Calculated properties

DFT-PBEsol run on FeSbO4 (Cmmm), neutral oxygen vacancy (V_O) (next to 2 Fe and 1 Sb), 24-site supercell (remark: doubtful) finished: total spin magnetic moment of the cell = 0.000 μ_B